[r2SCAN] Na2AgTaO4 (space group P2/c): net magnetic moment = 0.00 μB/atom
[r2SCAN+rVV10, at 0 K, by one route] γ-stannous fluoride: spontaneous polarisation = 0.0 μC/cm²
[HSE06] aluminum niobate (space group #13): theoretical band gap = 4.75 eV
[r2SCAN+D3] BiTaO4 (space group P21): formation energy = -2.43 eV/atom
[r2SCAN] Ca2NiCoN2 (space group #47): volume = 14.7 Å³/atom
[PBEsol with the coupling to phonons] CaYTl2 (space group Fm-3m): Sommerfeld coefficient γ = 8.32 mJ/(mol K²)
[r2SCAN] LiBa2Mg2N3 (space group #194): volume = 16.1 Å³/atom
[r2SCAN] La2MgZrO6 (space group #148): formation energy = -3.58 eV/atom
[r2SCAN] lithium aluminum oxide (space group #186): density = 3.37 g/cm³; vs expt.: LiAlO2 (phase not stated): density = 2.55 g/cm³
[r2SCAN with independent particles and rev-vdW-DF2's gap] NaSnN (space group #186): electronic permittivity by independent particles = 8.44, spread of the onset of absorption between polarisations = 0.55 eV
[r2SCAN+rVV10 with independent particles and G0W0's gap, at long wavelengths] Al2WO6 (space group #149): long-wave birefringence by independent particles = 0.085, long-wave refractive index by independent particles = 2.11
[r2SCAN] Cs2LiTlF6 (space group #164): net magnetic moment = 0.00 μB/atom